Q: What does DFT-r2SCAN give for interstitial O in TiAlN2 (I41/amd) (O takes a site of N and pushes that atom out, under 1 bar each of H2O and H2, if no compound forms) (remark: not checked against measurements)?
A: The log10 of the solubility in O atoms per host atom (100 °C) is -40.5, the log10 of the solubility in O atoms per host atom (400 °C) is -23.4 and the log10 of the solubility in O atoms per host atom (800 °C) is -15.3.

Task: estimate the PBEsol on rescaled r2SCAN geometries result for Oᵢ in tantalum (Im3̄m) (P_H₂O = P_H₂ = 1 bar, solid solution only, compounds not considered) (remark: the same calculation in r2SCAN missed its lab check on heats of solution; beyond the dilute limit, so only a formal value).
Answer: log10 of the solubility in O atoms per host atom (100 °C) 16.6, log10 of the solubility in O atoms per host atom (400 °C) 8.5 and log10 of the solubility in O atoms per host atom (800 °C) 4.9

Q: What does r2SCAN+rVV10 on rescaled r2SCAN geometries give for Oᵢ in tungsten (Pm3̄n) (O₂ partial pressure of 1 bar, provided no compound precipitates) (remark: the same calculation in r2SCAN missed its lab check on heats of solution; beyond the dilute limit, so only a formal value)?
A: The log10 of the solubility in O atoms per host atom (100 °C) is 1.0 and the log10 of the solubility in O atoms per host atom (400 °C) is -1.6.

Q: What does PBEsol on rescaled r2SCAN geometries give for the bound vacancy–oxygen pair in osmium (P6₃/mmc) (exposed to H₂O and H₂ at 1 bar each, equilibrium vacancy population, compound formation suppressed) (remark: not checked against measurements)?
A: The log10 of the solubility in O atoms per host atom (100 °C) is -67.7, the log10 of the solubility in O atoms per host atom (400 °C) is -38.4 and the log10 of the solubility in O atoms per host atom (800 °C) is -24.7.

Task: estimate the RPBE on rescaled r2SCAN geometries result for Oᵢ in tantalum carbide (Fm3̄m) (P_H₂O = P_H₂ = 1 bar, solid solution only, compounds not considered) (remark: not checked against measurements).
Answer: log10 of the solubility in O atoms per host atom (100 °C) -65.5, log10 of the solubility in O atoms per host atom (400 °C) -37.2 and log10 of the solubility in O atoms per host atom (800 °C) -23.9

Q: What does DFT-r2SCAN give for Oᵢ in cobalt aluminide (Pm3̄m) (O₂ partial pressure of 1 bar, provided no compound precipitates) (remark: not checked against measurements; run without spin, though r2SCAN would give the crystal moments)?
A: The log10 of the solubility in O atoms per host atom (100 °C) is -6.3, the log10 of the solubility in O atoms per host atom (400 °C) is -5.3 and the log10 of the solubility in O atoms per host atom (800 °C) is -4.8.

Q: What does r2SCAN+rVV10 on rescaled r2SCAN geometries give for the bound vacancy–oxygen pair in palladium (Fm3̄m) (exposed to H₂O and H₂ at 1 bar each, equilibrium vacancy population, compound formation suppressed) (remark: not checked against measurements; run without spin, though r2SCAN would give the crystal moments)?
A: The log10 of the solubility in O atoms per host atom (100 °C) is -45.5, the log10 of the solubility in O atoms per host atom (400 °C) is -25.7 and the log10 of the solubility in O atoms per host atom (800 °C) is -16.4.

Q: What does PBEsol on rescaled RPBE geometries give for O trapped at a vacancy in Ni (Fm-3m) (ferromagnetic, vacancies in equilibrium, under 1 bar of O2, if no compound forms) (remark: not checked against measurements)?
A: The log10 of the solubility in O atoms per host atom (100 °C) is -14.0, the log10 of the solubility in O atoms per host atom (400 °C) is -9.3 and the log10 of the solubility in O atoms per host atom (800 °C) is -7.0.